DFT results

pristine ruthenium (0001) substrate, C atom (in C8H8O2Ru; bonded to O and Ru, and to 3 Ru of the surface; one of 2 alike) of reacted tricarbonyl(1,3-cyclohexadiene)ruthenium (split into C8H8O2Ru (on Ru) and CO (on Ru)), coverage 0.99 per nm² by r2SCAN+rVV10 (remark: other products may be lower) -> bond length C-O 1.24 Å, bond length C-Ru 2.01 Å, shortest bond length C-Ru (to the surface) 2.13 Å, longest bond length C-Ru (to the surface) 2.37 Å, height above the adsorbate-free surface's top heavy atom 1.7 Å